ordered Si0.375Ge0.625 (#25), (100) in-plane biaxial strain of +1.5%; r²SCAN; E_strain: 5.406 meV atom⁻¹; mean in-plane stress σ∥ (positive = tensile): 2.814 GPa